| crystal | space group | case | functional | result |
|---|---|---|---|---|
| Ca3Pt2Ga9 | Immm | - | r2SCAN | real permittivity ε′ at 633 nm -4.2; optical dielectric constant (imaginary part, 633 nm) 21 |
| SrZnGa2 | Pnma | - | r2SCAN | DOS(E_F) 0.37 per eV per atom |
| ScAu8Al2 | C2/m | - | r2SCAN | real permittivity ε′ at 633 nm -10; optical dielectric constant (imaginary part, 633 nm) 26 |
| Y2Pd9Sb3 | C2/c | 121Sb Mössbauer spectrum | r2SCAN | mean isomer shift δ with respect to InSb 2.43 mm/s |